First-principles data

At the PBE level, WO2Cl2 [Fmm2] shows a volume per atom of 23.9 Å3/atom.
At the r2SCAN level, Hf3Co2RhSn3 [P-62m] shows a volume per atom of 17.9 Å3/atom.
At the r²SCAN+U+rVV10 level, Na3Mn2AuO6 [C2/m] shows a volume per atom of 11.7 Å3/atom.
According to HSEsol, NaGa2PTe2 [Amm2] has a volume per atom of 26.5 Å3/atom.
At the r2SCAN level, Ag2BaSiSe4 [I-42m] shows a volume per atom of 26.3 Å3/atom.
At the r2SCAN level, SrFeOS [I212121] shows a volume per atom of 18.6 Å3/atom.
According to r2SCAN, Na2Au3Sn [P6_3/mmc] (no spin) has a volume per atom of 21.2 Å3/atom.
According to r²SCAN+rVV10, CaAlGeH [P4/nmm] has a volume per atom of 17.1 Å3/atom.